Calculations on an oxygen self-interstitial complexed with a zirconium atom occupying an indium lattice site (O_i–Zr_In) in bixbyite indium oxide (space group Ia-3, no. 206) (charge 0, spin 1/2, on the In site with 6 O at a mean 2.19 Å, about C1 symmetry, nucleus: In with 6 O at 2.12 to 2.27 Å, 2.59 Å from the atom with the most spin) with hybrid DFT (HSE06) (remark: this charge is never the stable one; the isotropic part lacks core polarization) yield a smallest-magnitude principal value of the ¹¹⁵In hyperfine tensor of -77.0 MHz, an intermediate-magnitude principal value of the ¹¹⁵In hyperfine tensor of -84.6 MHz and an A(¹¹⁵In) principal value (largest in magnitude) of -85.2 MHz.